Calculated properties

At the DFT-PBEsol level, Al<sub>2</sub>AsInP<sub>2</sub> [No. 8] shows a wavenumber of the lowest-lying optical phonon at the Brillouin zone centre (negative if imaginary) of 77.43 cm^-1, a mean clamped-ion dielectric constant of 9.597 and a directionally averaged long-wavelength refractive index of 3.098.

According to PET-OMat-S (machine-learned potential), ordered CdS<sub>0.5</sub>Se<sub>0.5</sub> [No. 115] ((001) biaxial strain, ε = +1.5%) has a wavenumber of the lowest-lying optical phonon at the Brillouin zone centre (negative if imaginary) of 49.57 cm^-1.

At the PET-OMat-S (machine-learned potential) level, PtCo3Sn2Si2 [Pm] shows a wavenumber of the lowest-lying optical phonon at the Brillouin zone centre (negative if imaginary) of 72.34 cm^-1.

According to rVV10, Ge2Sc2Te5 [P-3m1] (-2.4% biaxial strain in the (0001) plane) has a wavenumber of the lowest-lying optical phonon at the Brillouin zone centre (negative if imaginary) of 34.66 cm^-1.

According to PET-OMAD-S (machine-learned potential), AlAs<sub>3</sub>In<sub>3</sub>Sb [No. 25] has a wavenumber of the lowest-lying optical phonon at the Brillouin zone centre (negative if imaginary) of 49.23 cm^-1.

According to rev-vdW-DF2, 1T-HfSe2 [P-3m1] has a wavenumber of the lowest-lying optical phonon at the Brillouin zone centre (negative if imaginary) of 94.62 cm^-1.

At the PET-MAD-S 1.6 (machine-learned potential) level, SnGe3Si2N8 [C2] shows a wavenumber of the lowest-lying optical phonon at the Brillouin zone centre (negative if imaginary) of 131.8 cm^-1.

According to MACE-MPA-0 (machine-learned potential), cubic perovskite lead metastannate has a wavenumber of the lowest-lying optical phonon at the Brillouin zone centre (negative if imaginary) of -113.0 cm^-1.